Crystal; Space group; Case; Method; Remark; Result
PdSi; No. 62; substitutional Cl (Cl_Pd) in the off-centre configuration; RPBE; not checked against measurements; "formation energy above that of the most favorable Cl site, at the Pd-rich extreme where the formation energy of a native defect falls to zero 2.39 eV; formation energy above that of the most favorable Cl site, at the Si-rich extreme where the formation energy of a native defect falls to zero 0.00 eV; E_f − E_f,min for Cl sites at mid-range chemical potentials 1.05 eV"
TaN; No. 187; WC-type, (0001)[1-100] shear under a constant hydrostatic pressure of 4 GPa, other stress components relaxed, stress and strain relative to the hydrostatic state; r²SCAN; -; "ε_⊥ (normal to the slip plane) at shear strain γ = 1.4% 0.0 %; ε_⊥ (normal to the slip plane) at shear strain γ = 3.5% 0.1 %; ε_⊥ (normal to the slip plane) at shear strain γ = 7% 0.2 %; ε_⊥ (normal to the slip plane) at shear strain γ = 10.5% 0.5 %; ε_⊥ (normal to the slip plane) at shear strain γ = 14% 0.9 %; ε_⊥ (normal to the slip plane) at shear strain γ = 16.1% 1.1 %"